Computed values

[r²SCAN] Fe2Ni (Immm), neutral N interstitial, 27-atom cell: D(E) averaged from about 0.4 eV below to about 0.4 eV above EF = 0.667 states/eV per atom, spin polarization near EF = -53.35 %, net magnetic moment of the simulation cell (spin only) = 54.63 μ_B, largest local spin magnetic moment μ_spin = 2.876 μ_B
[LDA] orthorhombic Ni3CoSi8 (Cmmm): D(E) averaged from about 0.4 eV below to about 0.4 eV above EF = 0.228 states/eV per atom
[PBE] Pt3GeSi (Cmcm), Sb substituting for Ge, 1 in 6: D(E) averaged from about 0.4 eV below to about 0.4 eV above EF = 0.332 states/eV per atom
[SCAN] orthorhombic SnTl2Hf4 (Cmmm): D(E) averaged from about 0.4 eV below to about 0.4 eV above EF = 0.406 states/eV per atom
[PBE] θ-CuAl2 (I4/mcm), neutral V(Cu), 24-atom simulation cell: D(E) averaged from about 0.4 eV below to about 0.4 eV above EF = 0.373 states/eV per atom
[r²SCAN] tetragonal BiGaSr3Ba3O2 (P-4m2): D(E) averaged from about 0.4 eV below to about 0.4 eV above EF = 0.230 states/eV per atom
[r²SCAN] Mo2CB (R-3m): D(E) averaged from about 0.4 eV below to about 0.4 eV above EF = 0.383 states/eV per atom
[PBE] tetragonal NbTaSi2C4 (P-42m): D(E) averaged from about 0.4 eV below to about 0.4 eV above EF = 0.543 states/eV per atom
[r²SCAN] triclinic NiCo4Si10 (P-1), neutral Ni(Co) (site 2 of 2), 30-atom simulation cell: D(E) averaged from about 0.4 eV below to about 0.4 eV above EF = 0.238 states/eV per atom
[PBE+D3] hexagonal ordered Al3Si0.5Ge0.5 (P-6m2), Zn(Ge), dopant: Zn, 16.7%: D(E) averaged from about 0.4 eV below to about 0.4 eV above EF = 0.393 states/eV per atom
[PBE+D3(BJ)] trigonal TiHf2Se4Te2 (P3m1), Br(Te) (next to 3 Hf), dopant: Br, 12.5% (remark: doubtful): D(E) averaged from about 0.4 eV below to about 0.4 eV above EF = 0.272 states/eV per atom
[r²SCAN] MoTaSe4, Nb(Ta) in a sheet, dopant: Nb, 16.7% (remark: doubtful): D(E) averaged from about 0.4 eV below to about 0.4 eV above EF = 0.461 states/eV per atom
[PBEsol] SnHfGe2 (R3m), As substituting for Ge (next to 3 Hf and 1 Sn), 7.14% As (remark: doubtful: the average over energy may be far from the value at the Fermi level itself, and can even change the other way): D(E) averaged from about 0.4 eV below to about 0.4 eV above EF = 0.295 states/eV per atom
[revTPSS] rhombohedral GaInAsSb (R3m), Zn(Ga), ε_biaxial = +1.5%, strain plane (0001) in the ordered-cell basis, Zn doping level 25%: D(E) averaged from about 0.4 eV below to about 0.4 eV above EF = 0.195 states/eV per atom
[PBEsol] Ni5Al3 (Cmmm), Cu substituting for Ni (next to 6 Al and 7 Ni), under -2% of biaxial strain in the (001) plane ({110} on the underlying tetragonal axes), 5% Cu: D(E) averaged from about 0.4 eV below to about 0.4 eV above EF = 0.469 states/eV per atom
[r²SCAN] tetragonal In3P2As (I4/mmm), Pb(In) (next to 4 As and 2 P), dopant: Pb, 16.7%: D(E) averaged from about 0.4 eV below to about 0.4 eV above EF = 0.457 states/eV per atom